Computed values

With ωB97X-D3(BJ), we obtain for the gas-phase addition MoOCl3 + N2H4 → Mo(NH2NH)(OH)Cl3 a Hirshfeld partial charge on Mo in the reaction product of 0.69 e.